Simulation summary

| formula | system | functional | remark | net per-cycle Mo growth at 100 °C [atoms/nm²] | net per-cycle Si growth at 100 °C [atoms/nm²] |
|---|---|---|---|---|---|
| thermal ALD of MoSi2 on Si-terminated hexagonal MoSi2(10-11) from Mo(N(CH3)2)4, then SiH4 | doses: 10 Pa for 2 s then 100 Pa for 10 s, with 5 s purges | a mean-field microkinetic model on r2SCAN+rVV10//rev-vdW-DF2 (worse than guessing on published processes) | this model missed its lab check; growth from the precursor alone may be false; the model has no sink for the precursor's carbon, so any that stays limits growth; saturation is unsure, as dense layers rebuild the surface; unlimited, CVD-like growth from an endless supply of gas, off the film's composition, with solid MoH (which is unstable to its elements at 300 °C, and so stands for an impure film) favoured | 7.2 | 3.0 |